## monoclinic SiC (carborundum) in Pm
PBE results
density of states N(E) averaged over approximately EF ± 0.4 eV: 0.130 states/eV per atom